DFT results

Interstitial F in ZrNbAl6 in P4/mmm was studied in DFT (r2SCAN), where its single-atom fluorine binding energy in the host equals 1.53 eV, its relaxation volume Ω_rel of an interstitial fluorine atom equals 12.4 Å3 and its change in total magnetic moment of the cell on adding one F atom equals 0.00 μB.
The (101) face of Ti2Ge in I4/mcm was studied in DFT (r2SCAN), where its work function Φ equals 3.65 eV.
Pd3S in Cmcm was studied in r²SCAN+rVV10, where its formation energy equals -0.27 eV per atom.
CoCu2GdBa2O7 in Pmmm was studied in r²SCAN+U, where its K_0 equals 121 GPa.
Ag2SiO3 in P2_12_12_1 was studied in a fit to the RPA's screening (on r²SCAN's bands), where its inverse screening length equals 1.39 Å⁻¹.
TaScC in Pmmn was studied in r²SCAN+rVV10, where its calculated band gap E_g equals 0.00 eV.
orthorhombic CoYO3 was studied in r²SCAN+U, where its cell volume per atom equals 10.2 A^3/atom.
Within DFT (r2SCAN), HgNi2Eu2 in Cmmm is found to have a calculated density of 9.43 g cm⁻³, an energy relative to the most stable decomposition products of 59 meV/atom, a cohesive energy of 3.11 eV per atom and a density of states at the Fermi level of 1.02 per eV per atom.
Within r²SCAN+U, MnCaF6 in R-3 is found to have a calculated direct band gap of 3.89 eV.
CdAuNa14 in P4/mmm was studied in r²SCAN+rVV10, where its calculated density equals 2.08 g cm⁻³, its energy relative to the most stable decomposition products equals 38 meV/atom, its cohesive energy equals 1.33 eV per atom and its density of states at the Fermi level equals 0.40 per eV per atom.
Within r²SCAN+rVV10, the (0001) face of HgSbP in P3m1 is found to have a surface energy γ of 0.41 J m-2.
Within DFT (r2SCAN), Y2Pb2O7 in Fd-3m is found to have a calculated density of 7.71 g cm⁻³, an energy relative to the most stable decomposition products of -35 meV/atom and a cohesive energy of 5.39 eV per atom.
VCu3Se4 in P-43m was studied in DFT (r2SCAN), where its total magnetic moment per atom equals 0.00 μ_B/atom.
Within r²SCAN+U, V16Mg3CuO36 in P1 is found to have a K_0 of 74 GPa.
Within hybrid DFT (HSE06), ZrRb2O3 in Pnma is found to have a calculated band gap E_g of 5.20 eV.
Within r²SCAN+U ΔSCF, scaled to measurement, Gd2O5C in Cmcm is found to have a predicted lowest Ce³⁺ 4f → 5d excitation energy of 3.16 eV.
Ni4La3P4 in Immm was studied in DFT (r2SCAN), where its total magnetic moment per atom equals 0.00 μ_B/atom.
V7OsSc8O32 in C2 was studied in DFT (r2SCAN), where its K_0 equals 162 GPa.
Within r²SCAN+U, Co8GaB15O32 in P1 is found to have a maximum local moment m_max of 2.64 μB, a net magnetization of 0.00 T and an energy of the lowest non-ferromagnetic order relative to the ferromagnetic state of -5 meV per magnetic atom.
TaCu2KSe4 in Ama2 was studied in r²SCAN+rVV10, where its formation energy equals -0.83 eV per atom.
AgPt2Ca2 in Immm was studied in DFT (r2SCAN), where its formation energy equals -0.82 eV per atom.
Within hybrid DFT (HSE06), BaSCNCl in P2_1/m is found to have a calculated direct band gap of 5.40 eV, a bandgap calculated with spin–orbit coupling (SOC) of 5.34 eV, a calculated density of 3.20 g cm⁻³ and an energy relative to the most stable decomposition products of 124 meV/atom.
Within r²SCAN+rVV10, the (0001) face of AlFe3Zr2 in P6_3/mmc is found to have a surface energy γ of 2.50 J m-2.
The (0001) face of AlZr4N2 in P6_3/mmc was studied in the study of adsorption in HSE06+D4 (starting from r²SCAN's structures), where its energy change on oxygen adsorption using the HSE06 hybrid functional with Grimme's D4 dispersion equals -3.43 eV.